DFT results

Crystal  Space group  Case  Theory  Result
V2Se  C2/m  (201) surface, ending in Se over V and V  r2SCAN  local magnetic moment of the topmost V atoms 1.72 Bohr magnetons
MgCo2Si  P4/mmm  (100) surface, ending in half a plane of Co over MgSi  r2SCAN  local magnetic moment of the topmost Co atoms 1.50 Bohr magnetons
tetragonal CeOs₄B₄  #86  (001) facet, Os₂B₂ termination above Ce  r2SCAN  local magnetic moment of the topmost Ce atoms 0.92 Bohr magnetons
tetragonal Ta₄Fe₄Si₇  #139  (101) facet, a half layer of Ta₂Si₂ termination above 2 Fe  r2SCAN  local magnetic moment of the topmost Fe atoms 2.66 Bohr magnetons
RuZn3  I4/mmm  (114) surface, ending in RuZn3 over RuZn3  r2SCAN  local magnetic moment of the topmost Ru atoms 0.16 Bohr magnetons
rhombohedral AuRuF₆  #148  (112̄0) facet, F termination above F  r2SCAN  local magnetic moment of the topmost Ru atoms 1.50 Bohr magnetons
trigonal SrCoRuO₆  #149  (112̄2) facet, O termination above 2 O  r2SCAN+U  local magnetic moment of the topmost Ru atoms 0.25 Bohr magnetons
orthorhombic MnRhBi₃  #65  (010) facet, Bi termination above 2 Bi  r2SCAN+rVV10  local magnetic moment of the topmost Mn atoms 4.08 Bohr magnetons